Calculated properties

F on O's site in amorphous Ga-Zn oxide (Ga:Zn = 5:1), charge +1, as a fluoride ion, with F bonded to Ga at 1.97 Å, Zn at 1.99 Å
functional: r2SCAN meta-GGA
remark: a learned potential made the glass; it settled at another place or with other bonds
highest harmonic wavenumber of the defect with the host atoms frozen: 371 1/cm
Bader charge on that F atom: -0.78 e